Calculated properties

Mg3InGe8 (space group R-3m) | AM05 | average DOS within approximately ±0.4 eV of the Fermi level 0.265 states/eV per atom
Pt2Co5NiGe4 (space group Fmm2) | HSE06 (remark: doubtful: the cell isn't fully relaxed) | average DOS within approximately ±0.4 eV of the Fermi level 0.292 states/eV per atom | spin polarization near the Fermi level -2.06 % | maximum atom-resolved spin moment 1.948 Bohr magnetons
Ca6Ni3Pd2Rh (space group Immm) | PBEsol | average DOS within approximately ±0.4 eV of the Fermi level 0.517 states/eV per atom | maximum zone-centre phonon frequency ω_max of the modelled cell 236.9 cm^-1 | mixing enthalpy with respect to Fm-3m Ca2NiPd and Fm-3m Ca2NiRh 3.203 meV/atom
vanadium (space group Pm-3n) | r2SCAN+rVV10 | average DOS within approximately ±0.4 eV of the Fermi level 1.260 states/eV per atom
SrTaO3 (space group P4/mbm) | r2SCAN | average DOS within approximately ±0.4 eV of the Fermi level 0.235 states/eV per atom
Mo3As2P (space group P-62c) | rev-vdW-DF2 | average DOS within approximately ±0.4 eV of the Fermi level 0.455 states/eV per atom | mixing enthalpy with respect to P-6m2 MoP and P-6m2 MoAs 20.42 meV/atom
WTlOI3Br (space group Cm) | r2SCAN+rVV10 | average DOS within approximately ±0.4 eV of the Fermi level 0.473 states/eV per atom | maximum zone-centre phonon frequency ω_max of the modelled cell 413.0 cm^-1 | mixing enthalpy with respect to C2/m WTlOBr4 and C2/m WTlOI4 0.878 meV/atom
In5GaS8 (space group I-4), uniaxial strain ∥ [110]: -2% | r2SCAN+D3(BJ)-ATM | average DOS within approximately ±0.4 eV of the Fermi level 0.205 states/eV per atom | strain energy -0.825 meV/atom | σ (uniaxial, tension positive) 0.025 GPa
TiNbCuAl3 (space group R3m) | PBEsol | average DOS within approximately ±0.4 eV of the Fermi level 0.666 states/eV per atom | maximum zone-centre phonon frequency ω_max of the modelled cell 543.4 cm^-1 | mixing enthalpy with respect to R-3m Nb2CuAl3 and R-3m Ti2CuAl3 4.751 meV/atom
PtNiSi (space group P4/nmm) | WC | average DOS within approximately ±0.4 eV of the Fermi level 0.173 states/eV per atom
Ca2Ag3AuIn2 (space group P-4m2) | r2SCAN | average DOS within approximately ±0.4 eV of the Fermi level 0.387 states/eV per atom | maximum zone-centre phonon frequency ω_max of the modelled cell 200.7 cm^-1 | mixing enthalpy with respect to Fm-3m CaAg2In and Fm-3m CaAu2In -4.177 meV/atom
Pt5Se6Te4 (space group P3m1) | HSEsol | average DOS within approximately ±0.4 eV of the Fermi level 0.256 states/eV per atom
Sc4CuRuAg4 (space group Cmmm) | N12 | average DOS within approximately ±0.4 eV of the Fermi level 0.595 states/eV per atom
V2Mo3 (space group Fmmm) | HISS | average DOS within approximately ±0.4 eV of the Fermi level 0.496 states/eV per atom
Mg2Hg4TeSSe4 (space group C2/m) | r2SCAN+rVV10 | average DOS within approximately ±0.4 eV of the Fermi level 0.290 states/eV per atom
AuZn (space group Pmma) | HSE12s | average DOS within approximately ±0.4 eV of the Fermi level 0.190 states/eV per atom